{"compound": "Y3AgAl3Ge2", "space_group": "P-62m", "method": "PBEsol", "formation energy [eV/atom]": -0.69}
{"compound": "HfTi2Ga2", "space_group": "P4/mbm", "method": "HISS", "C33 [GPa]": 206.6, "C44 [GPa]": 123.8, "Poisson's ratio ν_H in the Hill approximation": 0.209}